Simulation summary

crystal	symmetry	functional	shear modulus (Hill average) [GPa]	Young's modulus (Hill average) [GPa]	elastic constant C11 [GPa]	elastic constant C12 [GPa]	elastic constant C13 [GPa]	elastic constant C33 [GPa]
Cd3ZnS3Se	R3m	PET-OMat-S (machine-learned potential)	20.10	53.59	85.50	39.26	35.27	91.71